* InGaZnO4 in the amorphous state, O atom (bonded to 2 In, 1 Ga and 1 Zn; 2.91 Å from the defect) at an O vacancy (charge 0; the missing O was bonded to 2 In and 1 Zn; nearest metals In at 1.7 Å, In at 2.0 Å, Zn at 2.6 Å, Ga at 3.4 Å and Ga at 3.7 Å): r2SCAN (remark: such values missed their lab check; a learned potential made the glass) C_Q(¹⁷O) 2.96 MHz, asymmetry parameter η of the electric field gradient tensor 0.37